Calculated properties

## amorphous SiO2 surface bearing 4.1 OH groups per nm², reaction O-H* + O-GaMe2* → (O)2GaMe* + CH4 (later ligand exchange; following O-H* + GaMe3 → O-GaMe2* + CH4; the grafted Ga is bonded to one O and one OH of the surface), 1.45 nm² cell
r²SCAN+rVV10 results
remark: one patch of a glass that a learned potential made
Bader atomic charge Q(O) of the reacting atom in the transition-state structure: -1.49 e
Bader atomic charge Q(H) of the reacting atom in the transition-state structure: 0.49 e
Bader atomic charge Q(Ga) of the reacting atom in the transition-state structure: 1.65 e
Bader atomic charge Q(C) of the reacting atom in the transition-state structure: -0.52 e